crystal	system	theory	remark	result
MoO(NH3)(ad) → MoO(NH2)(ad) + H(ad) on β-Mo2N(001) (Mo/N-terminated)	-	harmonic transition-state theory on RPBE//rev-vdW-DF2	-	log10 of the forward rate constant in s⁻¹ (200 °C) 7.1; log10 of the forward rate constant in s⁻¹ (300 °C) 8.0; log10 of the forward rate constant in s⁻¹ (400 °C) 8.7; log10 of the backward rate constant in s⁻¹ (300 °C, per site at unit coverages) -1.3
reaction Ti(N(CH3)2)3(Cp)* + H* → Ti(N(CH3)2)3* + CpH* on Si-terminated C54-TiSi2(111)	-	harmonic transition-state theory on optB88-vdW//rev-vdW-DF2	the same calculation in rev-vdW-DF2 missed its lab check on barriers; the saddle is only one stage's, and another may be higher; DFT didn't follow the whole path	log10 of the forward rate constant in s⁻¹ (200 °C, per site at unit coverages) -5.1; log10 of the forward rate constant in s⁻¹ (300 °C, per site at unit coverages) -1.7; log10 of the forward rate constant in s⁻¹ (400 °C, per site at unit coverages) 0.8; log10 of the backward rate constant in s⁻¹ (300 °C, per site at unit coverages) -0.5
SiHCH3* → SiCH3* + H* on the Si-terminated NbSi2(10-12) surface	-	harmonic transition-state theory on r2SCAN+rVV10//rev-vdW-DF2	the same calculation in rev-vdW-DF2 missed its lab check on barriers	log10 of the forward rate constant in s⁻¹ (200 °C) 13.0; log10 of the forward rate constant in s⁻¹ (300 °C) 13.1; log10 of the forward rate constant in s⁻¹ (400 °C) 13.1; log10 of the backward rate constant in s⁻¹ (300 °C, per site at unit coverages) 9.1
elementary step CH3* + O* → CH2* + OH* on Ir(211)	-	harmonic transition-state theory on r2SCAN+rVV10//rev-vdW-DF2	the same calculation in rev-vdW-DF2 missed its lab check on barriers	log10 of the forward rate constant in s⁻¹ (200 °C, per site at unit coverages) -2.3; log10 of the forward rate constant in s⁻¹ (300 °C, per site at unit coverages) 0.4; log10 of the forward rate constant in s⁻¹ (400 °C, per site at unit coverages) 2.4; log10 of the backward rate constant in s⁻¹ (300 °C, per site at unit coverages) -0.8
dissociation step *Co(PF2)(PF3)2 → *Co(PF3)2 + *PF2 on the (110) facet of CoAl terminated by both Al and Co	-	harmonic transition-state theory on rev-vdW-DF2	this method missed its lab check on barriers; the program warned about an electronic state; no saddle, as the path falls straight to the products	log10 of the forward rate constant in s⁻¹ (200 °C) 7.0; log10 of the forward rate constant in s⁻¹ (300 °C) 8.0; log10 of the forward rate constant in s⁻¹ (400 °C) 8.7
loss of a C atom from CNH2* to the Si-terminated NiSi2(111) surface, leaving NH2* + C*	-	harmonic transition-state theory on optB88-vdW//rev-vdW-DF2	the same calculation in rev-vdW-DF2 missed its lab check on barriers	log10 of the forward rate constant in s⁻¹ (200 °C) 3.7; log10 of the forward rate constant in s⁻¹ (300 °C) 5.3; log10 of the forward rate constant in s⁻¹ (400 °C) 6.5; log10 of the backward rate constant in s⁻¹ (300 °C, per site at unit coverages) 2.7
SiH3I* → SiH2I* + H* on the Si-terminated CoSi2(111) surface	-	harmonic transition-state theory on RPBE//rev-vdW-DF2	the saddle is mainly another motion than the bond's breaking; the reactant is unbound in this method, so this means little	log10 of the forward rate constant in s⁻¹ (200 °C) 8.7; log10 of the forward rate constant in s⁻¹ (300 °C) 9.4; log10 of the forward rate constant in s⁻¹ (400 °C) 9.8
cleavage of surface-bound acetylacetonate into adsorbed CH3C(O)CHC(CH2)O and one hydrogen adatom on the (111) face of Mo	acac: acetylacetonate	harmonic transition-state theory on rev-vdW-DF2	this method missed its lab check on barriers	log10 of the forward rate constant in s⁻¹ (200 °C) 10.0; log10 of the forward rate constant in s⁻¹ (300 °C) 10.5; log10 of the forward rate constant in s⁻¹ (400 °C) 10.8; log10 of the backward rate constant in s⁻¹ (300 °C, per site at unit coverages) 6.2
reaction NH* + O* → OH* + N* on Mo/Si-terminated tetragonal MoSi2(110)	-	harmonic transition-state theory on r2SCAN+rVV10//rev-vdW-DF2	the same calculation in rev-vdW-DF2 missed its lab check on barriers	log10 of the forward rate constant in s⁻¹ (200 °C, per site at unit coverages) 0.9; log10 of the forward rate constant in s⁻¹ (300 °C, per site at unit coverages) 2.9; log10 of the forward rate constant in s⁻¹ (400 °C, per site at unit coverages) 4.4; log10 of the backward rate constant in s⁻¹ (300 °C, per site at unit coverages) 7.3
reaction Ni(iPr-amd)2* → Ni(CH3CH(CH2)NC(CH3)NCH(CH3)CH3)(iPr-amd)* + H* on Al/Ni-terminated NiAl(110)	iPr-amd: N,N'-diisopropylacetamidinate	harmonic transition-state theory on rev-vdW-DF2	this method missed its lab check on barriers	log10 of the forward rate constant in s⁻¹ (200 °C) 3.9; log10 of the forward rate constant in s⁻¹ (300 °C) 5.5; log10 of the forward rate constant in s⁻¹ (400 °C) 6.6; log10 of the backward rate constant in s⁻¹ (300 °C, per site at unit coverages) -2.3; log10 of the reaction probability per collision from the gas (300 °C) 0.0
ligand detachment step Al(N(CH3)2)(a) → Al(a) + N(CH3)2(a) on the W(110) slab	-	harmonic transition-state theory on rev-vdW-DF2	this method missed its lab check on barriers	log10 of the forward rate constant in s⁻¹ (200 °C) 7.5; log10 of the forward rate constant in s⁻¹ (300 °C) 8.4; log10 of the forward rate constant in s⁻¹ (400 °C) 9.1; log10 of the backward rate constant in s⁻¹ (300 °C, per site at unit coverages) 7.2
CH2N* → HCN* + H* on Si-terminated HfSi(210) (b < c < a)	-	harmonic transition-state theory on RPBE//rev-vdW-DF2	-	log10 of the forward rate constant in s⁻¹ (200 °C) 2.0; log10 of the forward rate constant in s⁻¹ (300 °C) 4.0; log10 of the forward rate constant in s⁻¹ (400 °C) 5.4; log10 of the backward rate constant in s⁻¹ (300 °C, per site at unit coverages) 9.6
the reaction C2H5* + O* → CH3CH* + OH* on Co(0001)	-	harmonic transition-state theory on RPBE//rev-vdW-DF2	-	log10 of the forward rate constant in s⁻¹ (200 °C, per site at unit coverages) 2.6; log10 of the forward rate constant in s⁻¹ (300 °C, per site at unit coverages) 4.5; log10 of the forward rate constant in s⁻¹ (400 °C, per site at unit coverages) 5.9; log10 of the backward rate constant in s⁻¹ (300 °C, per site at unit coverages) 4.6
C2H5* ⟶ CH3CH* + H* dissociation on the mixed Ru/Si-terminated (110) facet of RuSi (CsCl type)	-	harmonic transition-state theory on optB88-vdW//rev-vdW-DF2	the same calculation in rev-vdW-DF2 missed its lab check on barriers	log10 of the forward rate constant in s⁻¹ (200 °C) 3.7; log10 of the forward rate constant in s⁻¹ (300 °C) 5.2; log10 of the forward rate constant in s⁻¹ (400 °C) 6.2; log10 of the backward rate constant in s⁻¹ (300 °C, per site at unit coverages) 9.6
the reaction RhCl* + H* → Rh* + HCl* on Rh(211)	-	harmonic transition-state theory on RPBE//rev-vdW-DF2	freeing the products takes more than this barrier; only an estimate, as no saddle converged; a reactant or product has no intact minimum	log10 of the forward rate constant in s⁻¹ (200 °C, per site at unit coverages) -3.8; log10 of the forward rate constant in s⁻¹ (300 °C, per site at unit coverages) -0.7; log10 of the forward rate constant in s⁻¹ (400 °C, per site at unit coverages) 1.5
reaction Sc(Me-amd)* → Sc* + Me-amd* on Sc/Si-terminated ScSi(010) (axes c < a < b)	Me-amd: N,N'-dimethylacetamidinate	harmonic transition-state theory on RPBE//rev-vdW-DF2	the program warned about an electronic state	log10 of the forward rate constant in s⁻¹ (200 °C) -0.6; log10 of the forward rate constant in s⁻¹ (300 °C) 1.8; log10 of the forward rate constant in s⁻¹ (400 °C) 3.4; log10 of the backward rate constant in s⁻¹ (300 °C, per site at unit coverages) 7.4